Task: estimate the DFT (PBE) result for Mo$_2$Na$_3$Cl$_9$ (R32).
Answer: magnetic moment 0.00 μB/atom

Task: estimate the DFT (r2SCAN) result for Ba2AuBi2 (Ibam).
Answer: magnetic moment 0.00 μB/atom